When AlGaInAs3 in No. 156 is calculated with DFT (PBEsol), the single-crystal elastic constant C33 is 129.9 GPa, the single-crystal elastic constant C44 is 30.89 GPa, the isotropic Poisson ratio (VRH) is 0.270, the hardness (Vickers, empirical estimate) is 5.297 GPa, the longitudinal sound speed in the polycrystalline material is 4.755 km s⁻¹ and the polycrystalline shear wave velocity is 2.668 km s⁻¹.

When NiCoYLaSe6 in No. 146 is calculated with rSCAN, the electronic DOS in a window of about ±0.4 eV centered on the Fermi energy is 0.498 states/eV per atom.

We ran TASK on KNa2ZnH5 in Immm and found that its computed band gap is 2.63 eV.

We ran PET-MAD-S 1.6 (machine-learned potential) on MoLuO4I in No. 12 and found that its GH is 22.24 GPa, its Young's modulus (Voigt–Reuss–Hill average) is 60.68 GPa, its isotropic Poisson ratio (VRH) is 0.364, its longitudinal sound speed in the polycrystalline material is 4.222 km s⁻¹, its polycrystalline shear wave velocity is 1.953 km s⁻¹ and its elastic Debye temperature θD is 246.4 K.